{"compound": "amorphous In-Ga-Zn-O (In:Ga:Zn = 1:4:1)", "system": "In atom (with a share of the trapped electrons; neighbours O at 2.14, 2.19, 2.25 and 2.58 Å; H at 2.10 Å; nearest metal Ga at 2.63 Å; 1.72 Å from the defect) at an O vacancy holding one H (charge -1; as H on metal; the missing O was bonded to 1 In and 2 Ga; nearest metals In at 1.7 Å, Ga at 1.9 Å, Ga at 1.9 Å, Ga at 3.2 Å and Ga at 3.6 Å)", "method": "r2SCAN meta-GGA", "remark": "not checked against measurements; a learned potential made the glass; metals trap two of the electrons, and in HSE06 such forms are almost never as stable as charge +1; without the cell's charged background, about 0.2 eV higher per unit of positive charge; with the core hole its sign may differ", "In 1s BE shift (initial state only) vs. mean In BE of the defect-free film [eV]": 0.27, "In 1s binding energy shift in the initial-state approximation, relative to the same atom without the defect [eV]": 0.22}
{"compound": "m-HfO2 (001) slab in vacuum (P21/c, 6 cation layers)", "system": "(2×1) slab cell, clean, 1 Nb-for-Hf and 1 N-for-O substitutions per 53 Å² surface unit cell, dopants in the surface cation plane", "method": "r²SCAN on r²SCAN+rVV10 geometries", "remark": "the same calculation in r2SCAN+rVV10 missed its lab check", "segregation energy from the film center, negative if favorable [eV per Nb]": -0.751}
{"compound": "surface reaction SiFN(CH3)2_ads → N(CH3)2_ads + SiF_ads at the Co/Si-terminated (110) surface of CoSi2", "method": "r²SCAN+rVV10//rev-vdW-DF2", "remark": "not checked against measurements; the surface itself rearranges", "ΔE of reaction with adsorbates at infinite separation [eV]": -0.84}
{"compound": "m-phase Hf0.5Zr0.5O2 (P21/c) containing strontium at 6.25% and niobium at 12.5% of all cations", "system": "fully relaxed, single Hf13Zr13Nb4Sr2O64 SQS", "method": "DFT-LDA", "mean static dielectric constant at fixed strain": 20.1, "lowest eigenvalue of the clamped static dielectric tensor": 16.0, "intermediate principal value of the clamped static dielectric tensor": 21.2, "maximum principal value of the clamped static dielectric tensor (constant strain)": 22.9}
{"compound": "HfZrO4 (HZO)", "space_group": "Pc", "system": "tungsten replacing hafnium next to gallium replacing hafnium, polar orthorhombic phase, Hf and Zr in alternate (001) planes, charge -1, spin 1, about C1 symmetry, nucleus: Zr with 7 O at 2.02 to 2.31 Å, 3.41 Å from the atom with the most spin", "method": "DD-PBE0 on HSE06 geometries", "remark": "not checked against measurements", "quadrupole interaction constant eQV_zz/h for zirconium-91 [MHz]": -25.4}
{"compound": "amorphous gallium-zinc oxide (2:1 Ga:Zn)", "system": "O atom (bonded to 2 Ga and 2 Zn; 2.92 Å from the defect) at an O vacancy holding one H (charge -1; as H on metal; the missing O was bonded to 3 Ga; nearest metals Ga at 1.7 Å, Ga at 1.8 Å, Ga at 2.2 Å, Zn at 2.9 Å and Ga at 3.1 Å)", "method": "r2SCAN meta-GGA", "remark": "not checked against measurements; a learned potential made the glass; metals trap two of the electrons; without the cell's charged background, about 0.2 eV higher per unit of positive charge; with the core hole its sign may differ", "O 1s BE shift (initial state only) vs. mean O BE of the defect-free film [eV]": -0.09, "O 1s binding energy shift in the initial-state approximation, relative to the same atom without the defect [eV]": 0.00}
{"compound": "amorphous indium-gallium oxide (1:2 In:Ga)", "system": "O atom (bonded to 2 In and 1 Ga; 2.51 Å from the defect) at an O vacancy holding two H (charge +2; as one H on metal and a hydroxyl; the missing O was bonded to 1 In and 2 Ga; nearest metals Ga at 1.9 Å, In at 2.2 Å, Ga at 2.5 Å, Ga at 2.8 Å and Ga at 3.6 Å)", "method": "r2SCAN meta-GGA", "remark": "such values missed their lab check; a learned potential made the glass", "¹⁷O quadrupole coupling constant (C_Q) [MHz]": -3.72, "asymmetry ηQ of the quadrupole coupling tensor": 0.53}
{"compound": "Ru(PhEt)(chd) adsorbed on Ru(10-15) precovered with 11.8 H per nm²", "system": "1.69 nm² cell, PhEt: ethylbenzene, chd: 1,3-cyclohexadiene", "method": "rev-vdW-DF2", "remark": "an adsorbate's ring lies on the surface, and has nearly left its metal", "sum of net atomic Bader charges over the adsorbate [e]": -0.50, "adsorbate-induced work function change [eV]": -1.44, "highest harmonic wavenumber of the adsorbate [1/cm]": 3083}
{"compound": "3C-SiC", "space_group": "F-43m", "system": "Cu on Si's site, 3C polytype, charge 0, spin 3/2, about Td symmetry, nucleus: Si with 4 C at 1.88 to 1.89 Å, 5.34 Å from the atom with the most spin, mean of 12 alike", "method": "HSE06 hybrid DFT", "remark": "the isotropic part lacks core polarization", "²⁹Si a_iso [MHz]": 0.54, "²⁹Si anisotropic hyperfine parameter b (with A∥ = a + 2b) [MHz]": -0.06}
{"compound": "t-HfO2 (100) slab in vacuum (P42/nmc, 8 cation layers)", "system": "Miller indices referred to a 3.6 × 3.6 × 5.2 Å cell, NH substituted for O, 1 per 37 Å² surface cell on each side", "method": "r²SCAN+rVV10", "remark": "not checked against measurements; it may have no barrier to the lower form; only metastable", "⟨M–OH⟩ bond length for surface OH shared by 2 metal centers [Å]": 2.28, "mean Bader charge of surface μ_2-OH [e]": -0.73}
{"compound": "clean (100) surface of TiN", "system": "reaction Zr(NEtMe)4 → Zr(NEtMe)3* + NEtMe* (dissociative adsorption), A = 1.16 nm² per surface cell", "method": "r²SCAN+rVV10", "remark": "crowded by its periodic images; the saddle covers only a later part of the step", "net charge of the reacting Ti atom from Bader analysis of the transition state [e]": 1.87, "net charge of the reacting Zr atom from Bader analysis of the transition state [e]": 2.13, "net charge of the reacting N atom from Bader analysis of the transition state [e]": -1.20}
{"compound": "amorphous gallium-zinc oxide (1:5 Ga:Zn)", "system": "Zn atom (bonded to 3 O and 1 H; to 4 O without the defect; 1.90 Å from the defect) at an O vacancy holding one H (charge +1; as H on metal; the missing O was bonded to 1 Ga and 3 Zn; nearest metals Zn at 1.7 Å, Zn at 2.1 Å, Zn at 2.2 Å, Ga at 3.0 Å and Zn at 3.4 Å)", "method": "LAK on r²SCAN geometries", "remark": "such values missed their lab check; a learned potential made the glass", "C_Q (e²qQ/h) of ⁶⁷Zn [MHz]": 33.5}
{"compound": "monoclinic zirconia", "system": "carbon interstitial, overall spin moment 0 μB when the defect charge is +2, 1 μB when it is +1", "method": "DD-r²SCAN", "remark": "one charge is never the lowest (negative U); from an extrapolated curve; such barriers missed their lab check, and real ones can be far lower", "classical electron trapping barrier from configuration-coordinate potential energy curves, defect charge +2 before capture [eV]": 0.15}
{"compound": "gaseous Sb(NHMe)3", "system": "name: tris(methylamido)antimony", "method": "binary-encounter-Bethe (BEB) theory on G0W0 levels//ωB97X-D3(BJ)", "remark": "not checked against measurements", "ionization rate constant Kiz for Maxwellian electrons at Te = 2 eV [m³/s]": 9.7e-16, "ionization rate constant Kiz for Maxwellian electrons at Te = 3 eV [m³/s]": 6.4e-15, "ionization rate constant Kiz for Maxwellian electrons at Te = 5 eV [m³/s]": 3.6e-14, "ionization rate constant Kiz for Maxwellian electrons at Te = 10 eV [m³/s]": 1.7e-13}
{"compound": "MgO", "space_group": "Fm-3m", "system": "interstitial Cu, charge +2, 1 unpaired electron", "method": "PBEsol (partly with r²SCAN force constants) + T-matrix", "remark": "not checked against measurements; the defect's scattering is probably a little low; a charged defect's resonance can depend on the cell's size; leaves out scattering by the defect's spin or reorientation; rough, as an atom is too loosely held to be harmonic; sensitive to a small gap between the defect's levels", "lowest phonon scattering resonance frequency (sharp or broad) from phase-shift analysis [THz]": 1.7}
{"compound": "surface reaction BH(ads) → B(ads) + H(ads) on Rh(100)", "method": "rev-vdW-DF2", "remark": "the saddle is mainly another motion than the bond's breaking", "length of the breaking B-H bond in the transition state [Å]": 1.41, "magnitude of the TS imaginary frequency with the slab atoms held fixed [1/cm]": 177, "net Bader charge on the adsorbate in the activated complex [e]": 0.11, "ZPE(TS) − ZPE(reactant state) [eV]": -0.01}